Simulation summary

Compound & Space group & Theory & Modulus of elasticity in shear [GPa] & Young's modulus E [GPa] & Poisson's ratio ν & ρ [g/cm3] & Bulk modulus (K) [GPa] & Universal anisotropy index A^U \\
\hline
Mg2Ir2Ga & P4/mbm, tetragonal & r2SCAN & 57.5 & 151 & 0.31 & 9.97 & 126 & 1.0 \\
MnFeRuGe & F-43m & r2SCAN & 87.1 & 221 & 0.27 & 9.24 & 161 & 1.3 \\
TiTa6Nb & Amm2 & r2SCAN & 54.8 & 149 & 0.36 & 14.2 & 178 & 0.07 \\
Sc2CoGaSe & P4/nmm & r2SCAN & 56.6 & 140 & 0.24 & 5.47 & 87.6 & 0.35 \\
CaInMoF6 & P-31c, trigonal & r2SCAN+U & 9.3 & 25.2 & 0.36 & 3.64 & 21.8 & 1.8 \\
Hf2AuC & Cmcm & r2SCAN & 65.4 & 175 & 0.34 & 14.7 & 181 & 3.9 \\
Ba2Pt6SnB & R-3m, rhombohedral & r2SCAN & 32.7 & 89.7 & 0.37 & 12.9 & 113 & 0.86 \\
CH2HgN5 & P2_1/c, monoclinic & r2SCAN+rVV10 & 9.5 & 25.7 & 0.36 & 4.47 & 23.9 & 5.6 \\
SrVNiAs2 & I-4m2 & r2SCAN & 32.2 & 83.8 & 0.30 & 5.83 & 69.1 & 0.69 \\
C10H9NO5S & P-1, triclinic & r2SCAN+rVV10 & 3.3 & 9.1 & 0.37 & 1.63 & 11.0 & 7.1 \\
SrCaAu10 & Pmmm, orthorhombic & r2SCAN & 27.9 & 77.0 & 0.38 & 13.8 & 106 & 0.27 \\
Ba3SiO & Pm-3m, cubic & r2SCAN+rVV10 & 29.2 & 72.1 & 0.23 & 4.98 & 45.1 & 0.05 \\
AuAsO4 & I-4 & r2SCAN & 36.9 & 91.2 & 0.24 & 6.85 & 54.8 & 2.7 \\
Y6SnTe3Se2 & C2/m, monoclinic & r2SCAN+rVV10 & 38.7 & 97.9 & 0.26 & 6.02 & 69.3 & 1.8 \\
Ti5TaO12 & C2/m, monoclinic & r2SCAN+U & 116 & 298 & 0.29 & 5.26 & 230 & 1.4 \\
Mg2Zn3Ga3 & Pmmm & r2SCAN & 23.7 & 63.5 & 0.34 & 5.68 & 65.7 & 0.81 \\
LaMg2Si2 & I4/mmm, tetragonal & r2SCAN & 46.9 & 115 & 0.22 & 3.74 & 69.2 & 0.06 \\
Ca3AgZn2 & P4/mmm, tetragonal & r2SCAN & 20.0 & 50.9 & 0.28 & 4.04 & 37.8 & 0.67 \\
BaLa2ZnO5 & I4/mcm, tetragonal & r2SCAN & 59.3 & 152 & 0.28 & 6.74 & 118 & 0.03 \\
La3BeSbS7 & P6_3, hexagonal & r2SCAN & 25.8 & 65.4 & 0.27 & 4.45 & 46.1 & 0.73 \\
CaGe2F6 & C2/c & r2SCAN & 4.6 & 10.7 & 0.16 & 2.78 & 3.7 & 14 \\
ZrTi2NiPd3As4 & Pm, monoclinic & r2SCAN & 58.6 & 154 & 0.32 & 7.82 & 138 & 0.18 \\
V2Mo7 & P-3m1, trigonal & r2SCAN & 112 & 293 & 0.31 & 9.47 & 258 & 0.38 \\
Ca2RhGe2 & C2/m, monoclinic & r2SCAN & 43.1 & 107 & 0.24 & 5.07 & 66.4 & 0.36 \\